Simulation summary

With DFT (PBEsol), we obtain for Co6PtFe (P4/mmm, #123) a magnetic moment per atom of 1.60 μB per atom.
Calculations on Cd2SSe (R3m) with PBE+D3(BJ) yield a volume per atom of 26.6 Å3/atom.
With HSE06@PBE, we obtain for zinc-blende ZnS (F-43m, #216) ((001)-plane biaxial strain: -1%) a computed E_g^dir of 3.423 eV. When unstrained ZnS (β, F-43m) is measured, the band gap is 3.6 eV (0 K).
With DFT (PBE), we obtain for Ga2InPSb2 (Imm2, #44) (+0.8% [100] uniaxial strain) a volume per atom of 29.1 Å3/atom.
Calculations on Zr3SrO6 (P4/mmm, #123) with PBEsol+U yield a volume per atom of 13.7 Å3/atom.
Calculations on Ti3MoSi4 (Pmmm) (-0.75% biaxial strain in the (010) plane) with DFT (PBEsol) yield a lowest zone-centre optic mode frequency (negative when imaginary) of 55.39 cm⁻¹.
With DFT (PBEsol), we obtain for LuNi4P2 (P42/mnm) (+1.5% biaxial strain in the (100) plane) a volume per atom of 12.4 Å3/atom.
Calculations on ZrTaNb2N4 (Pmm2) (-3% biaxial strain in the (001) plane) with r2SCAN meta-GGA yield a density of electronic states g(E) within roughly 0.2 eV on either side of the Fermi level of 0.299 states/eV per atom and an average in-plane stress (σ_xx + σ_yy)/2 (tensile > 0) of -21.70 GPa.
With GLLB-SC, we obtain for RbTl5Cl5Br (Pmmm, #47) ((001)-plane biaxial strain: -2.4%) an electron band mass of 0.42 m_e.
Calculations on ordered Na0.5Li0.5NbO3 (R3, #146) ((11-20)-plane biaxial strain: +1.6%) with RPBE yield a computed E_g^dir of 3.099 eV.
Calculations on Mo2V2S7Se (P3m1) with DFT (PBE) yield a density of electronic states g(E) within roughly 0.4 eV on either side of the Fermi level of 0.251 states/eV per atom, a spin polarization near E_F of -20.05 % and a maximum local spin moment of 1.028 Bohr magnetons.
With WC, we obtain for SnPbSSe (R3m, #160) a computed band gap E_g of 0.39 eV.